DFT results

With r2SCAN+rVV10, we obtain for Pbcn CaNb2O6(100) on F-43m ZnSe(110) a work of separation of 0.734 J/m², a shortest distance across of 1.95 Å and an interface dipole of -3.41 eV.
Calculations on WSeS/MoS₂ bilayer with r2SCAN+rVV10 with HSE06 band edges (remark: this method failed a lab check: barrier for holes) yield a hole barrier from the lower sheet into the upper of -0.328 eV.